Simulation summary

[DFT-PBEsol] perovskite-type CaTiO3 in which hafnium replaces 2 of the titanium atoms in 8 formula units, one quasi-random atomic arrangement, lattice vectors frozen at their stress-free values, symmetry P21, pseudo-cubic axes a, b, c from shortest to longest, one domain at 0 K (remark: the same calculation in r2SCAN+rVV10 missed its lab check; a very soft mode makes the permittivity uncertain along one axis; functionals disagree over twofold along one direction; r2SCAN+rVV10 overestimates undoped CaTiO3's permittivity): mean static permittivity = 251, static permittivity along a = 560, static permittivity along b = 93.7, static permittivity along c = 102
[scalar-relativistic r2SCAN] free pair of neutral germanium and arsenic atoms, for the lowest-energy unrestricted determinant found: net number of unpaired spins (2 Å apart) = 1
[r2SCAN+rVV10 with HSE06 band edges] rhombohedral germanium monotelluride, Sb replacing Ge (SbGe) (remark: a further charge may be stable; this method missed its lab check): highest stable charge = 1 e, lowest stable charge = 0.00 e
[binary-encounter-Bethe (BEB) theory on Hartree-Fock orbitals with an ωB97M-V threshold] gaseous WO2S, name: dioxosulfidotungsten (remark: not checked against measurements; Hartree-Fock's electronic state may differ from DFT's): peak total electron-impact ionization cross section = 10.2 Å², electron energy at the peak of the ionization cross section = 78 eV
[DFT (r2SCAN)] InGaZnO4 in the amorphous phase, O atom (bonded to 1 In and 2 Ga; 2.61 Å from the defect) at an O vacancy holding one H (charge -1; as H on metal; the missing O was bonded to 2 In and 1 Ga; nearest metals In at 1.9 Å, In at 2.5 Å, Ga at 3.1 Å, Ga at 3.7 Å and Ga at 3.8 Å) (remark: not checked against measurements; a learned potential made the glass; it may ionize in a larger cell; metals trap two of the electrons, and in HSE06 such forms are almost never as stable as charge +1; without the cell's charged background, about 0.2 eV higher per unit of positive charge; with the core hole its sign may differ): initial-state O 1s binding-energy shift (relative to its element's mean in the defect-free film) = -0.03 eV, initial-state O 1s binding-energy shift (relative to the same atom without the defect) = -0.03 eV
[r2SCAN+rVV10] initially bare cubic TaN(100), after adsorbing 2.6 O per nm², 0.77 nm² cell (remark: a rebuilt layer, which a real surface needn't reach; r2SCAN+rVV10's magnetism here may be an artefact; the starting surface has a lower form): work function = 4.79 eV, change in work function from the unmodified surface = 1.67 eV
[ωB97M-V//ωB97X-D3(BJ)] gas-phase dissociative electron attachment e⁻ + Zr(MeCp)Me → Zr(MeCp) + CH3⁻ (remark: not checked against measurements; a ground state's spin is unsure): thermochemical threshold energy at 0 K = 3.09 eV
[r2SCAN+rVV10] hydroxylated monoclinic HfO2(-111), with 2.3 terminal OH and 2.3 bridging OH per nm², band of the Hf-Cl stretch of Cl bonded to Hf (one mode per cell) at the reacting site before the step (O)2HfCl2* + H2O → (O)2HfCl(OH)* + HCl (earlier: HfCl4 binds at O-H and loses Cl as HCl, then the grafted group loses Cl as HCl to another O-H), 1.3 nm² cell (remark: such values missed their lab check in r2SCAN+rVV10): harmonic wavenumber = 373 cm-1, harmonic wavenumber with D in place of H = 374 cm-1
[scalar-relativistic r2SCAN] free pair of neutral nickel and germanium atoms, lowest state found, E(AB) − E(A) − E(B) (remark: not checked against measurements): interaction energy (2 Å apart) = -2.768 eV
[r2SCAN ΔSCF] amorphous HfO2 between TiN(001) electrodes, added O atom (bonded to 4 Ti at 1.89 to 1.90 Å; 3.2 Å into the electrode from the electrode's outer plane) at interstitial O (3.2 Å into the electrode from the electrode's outer plane) in a stack (remark: atoms' shifts narrowly missed their lab check; one small model of the interface; the stack has a lower, rebuilt form; the shift's zero is unsure by a few tenths of an eV; includes this model's interface dipole): core-level O 1s binding-energy shift (relative to the mean line 3 to 5.5 Å from the metal in the amorphous HfO2 without the defect) = -0.89 eV
[ωB97X-D3(BJ)] reactant-side complex (gas-phase protolysis, GaF3 + HCl → GaClF2 + HF), spin singlet: H-F distance (bond that the reaction forms) = 2.45 Å, H-F Mayer bond order (bond that the reaction forms) = 0.00
[r2SCAN+rVV10] Pt (111), bare, reaction Ru(tmm)(CO)3 → C7H5O3Ru* + H* (by C-H scission; Ru(tmm)(CO)3 = tricarbonyl(trimethylenemethane)ruthenium), 1.07 nm² supercell (remark: not checked against measurements; its electronic state is in doubt): reaction energy (from the separated reactants to the adsorbed products) = -3.61 eV
[hybrid DFT (HSE06)] ZrO2 (polar orthorhombic Pca2₁) doped with Cr on 6.25% of the cation sublattice and charge-balanced by vacancies on 1.56% of O sites, no applied stress, one SQS realization with cell contents Zr30Cr2O63 (remark: not checked against measurements): lattice constant a = 5.261 Å, lattice constant b = 5.048 Å, lattice constant c = 5.069 Å
[RPBE on r2SCAN geometries] NbB2 (P6/mmm), Ru migration by the interstitial mechanism (remark: not checked against measurements): migration barrier (within the (001) plane) = 3.14 eV, upper bound on the migration barrier (in all three dimensions) = 3.41 eV, solution energy at the highest saddle (against bulk Ru) = 9.56 eV, energy of the true interstitial above the lowest form, where it takes a host atom's site = 3.04 eV, migration barrier as a true interstitial, never resting on a host atom's site = 0.10 eV
[r2SCAN+rVV10//rev-vdW-DF2] the reaction Ni(tmeda)Cl2* + H* → Ni(tmeda)Cl* + HCl* on Ni-terminated δ-Ni2Si(100) (axes b < a < c), tmeda: tetramethylethylenediamine (remark: this method puts whole depositions too far uphill): reaction energy (each species adsorbed separately) = -0.28 eV
[HSE06-D3(BJ)//r2SCAN+rVV10] amorphous SiO2 film surface with an areal OH density of 4.1/nm², reaction O-[C3H9Si]* + HfCp2Me2 → O-Hf(C5H5)2Me* + [C3H9Si]Me (HfCp2Me2 = bis(cyclopentadienyl)dimethylhafnium) at a full inhibitor layer of (dimethylamino)trimethylsilane (bound by SiMe3(NMe2) + H* → SiC3H9* + C2H7N; 2.8 per nm²), less one molecule per cell,, 1.45 nm² supercell (remark: not checked against measurements; one patch of a glass that a learned potential made; the slab has a lower form): reaction energy (from the separated reactants to the adsorbed products) = -0.18 eV
[DFT (LDA)] 8-layer MoS2 with AbA BcB CaC AbA BcB CaC AbA BcB stacking, sites labeled bottom to top, uppercase for anions and lowercase for cations (remark: not checked against measurements; the LDA lacks long-range dispersion): interlayer binding energy (per interface) = 12.54 meV/Å²
[hybrid DFT (HSE06)] cation-codoped polar orthorhombic ZrO2 containing Sc (6.25% of cation sites) and Nb (6.25% of cation sites), no applied stress, one SQS realization with cell contents Zr28Sc2Nb2O64 (remark: not checked against measurements): mean optical permittivity = 4.74
[RPBE//rev-vdW-DF2] reaction Me-amd* + O* → CH3NC(CH3)NCH2* + OH* on Ru(0001), Me-amd: N,N'-dimethylacetamidinate (remark: not checked against measurements): reaction energy (each species adsorbed separately) = 0.35 eV
[rev-vdW-DF2] Ti(NH3)Cl2 on the mixed nitrogen/titanium-terminated TiN (100) surface (remark: this method missed its lab check): formation energy (against Ti(s), HCl(g), NH3(g) and H2(g)) = -4.69 eV
[CCSD(T)//ωB97X-D3(BJ)] dissociative electron attachment to gas-phase TiFCl3 yielding Cl⁻ and TiFCl2 (remark: not checked against measurements; some of this molecule's thresholds have a large triples correction): thermochemical threshold energy at 0 K = 0.44 eV
[rev-vdW-DF2] MoF adsorbed on Mo(110) with an C precoverage of 8.9 nm⁻², surface cell area 1.12 nm² (remark: the surface itself rearranges; the layer rearranges into a higher form than its reference, and a lower one may exist; the layer has a lower arrangement that the search missed; may include a further rebuilding of the surface): net Bader charge on the adsorbate = 0.57 e, work function change on adsorption = 0.29 eV, highest harmonic wavenumber of the adsorbate = 635 cm-1
[r2SCAN + dilute-defect thermodynamics] tetragonal vanadium trialuminide (I4/mmm), interstitial vanadium, Al3Ti-type structure (remark: not checked against measurements; a host atom left its site as it relaxed; may not be converged with the cell's size): effective formation energy at low temperature (stoichiometric crystal) = 5.43 eV
[DFT (r2SCAN)] wurtzite aluminum nitride, Ga–vacancy defect pair (GaAl–VN), in the q = +1 charge state (remark: the vacancy's electrons may be shared out unevenly): Bader charge of Al (one atom 3.3 Å from the defect's centre) = 2.42 e, Bader charge of N (mean over 2 atoms 3.6 Å from the defect's centre) = -2.42 e, Bader charge of N (mean over 2 atoms 3.9 Å from the defect's centre) = -2.41 e